crystal  system  functional  remark  result
amorphous Ga2O3  O atom (bonded to 3 Ga; 3.73 Å from the defect) at interstitial H (charge -1; as a hydroxyl; nearest metals Ga at 2.6 Å, Ga at 2.6 Å, Ga at 2.8 Å, Ga at 2.9 Å and Ga at 3.1 Å)  r2SCAN meta-GGA  such values missed their lab check; a learned potential made the glass; metals trap two of the electrons, and in HSE06 such forms are almost never as stable as charge +1; includes a lasting rearrangement of the glass  C_Q(¹⁷O) 5.57 MHz; EFG asymmetry parameter η 0.23
rutile-type TiO2 with 1 Y on the Ti sublattice and 1 F on the O sublattice per 8-formula-unit cell  lowest-energy config. found, stress = 0, SG Cm  DD-PBE0 on r2SCAN+rVV10 geometries  not checked against measurements  calculated band gap Eg 3.59 eV
gas-phase reaction ScCl2(NMe2) → ScCl2 + NMe2  -  ωB97M(2)//PBE0-D3(BJ)  not checked against measurements  reaction enthalpy for bond cleavage at 298 K 379.0 kJ mol⁻¹
amorphous HfO2 surface with an OH density of 6.7 nm⁻²  HfI4 adsorbed on a full inhibitor layer of (dimethylamino)trimethylsilane (bound by SiMe3(NMe2) + H* → SiC3H9* + C2H7N; 2.5 per nm²), A = 1.19 nm² per cell  optB88-vdW//r2SCAN+rVV10  not checked against measurements; one patch of a glass that a learned potential made  ΔE_ads for the molecularly adsorbed state (negative = stable) -0.92 eV